Crystal & System & Theory & Remark & Minimum bond distance r_min(Si–N) [Å] & Longest Si-N bond distance [Å] & d(Si–N_ads) [Å] \\
\hline
clean (10-10) surface of β-Si3N4 & surface Si atom (bonded to 3 N, and to N of the adsorbate; 0.4 Å above the adsorbate-free surface's top heavy atom) beside reacted aniline (split into C6H6N (on Si) and H (on N)), coverage 0.76 × 10¹⁴ cm⁻² & r2SCAN+rVV10 & other products may be lower & 1.69 & 1.72 & 1.78 \\